Formula; System; Functional; Bond length from Zn to the ligand's carboxyl O [Å]; Bond length from Zn to the ligand's amine N [Å]; Shortest bond length from Zn to water [Å]; Longest bond length from Zn to water [Å]
[Zn(C₅H₇NO₄)(H₂O)₃] in aqueous solution; "trigonal bipyramidal, singlet, ligand bound by 1 amine N and 1 carboxyl O; ligand, in any protonation state: L-glutamate"; B3LYP-D4/C-PCM with no outer waters; 2.067; 2.071; 2.022; 2.157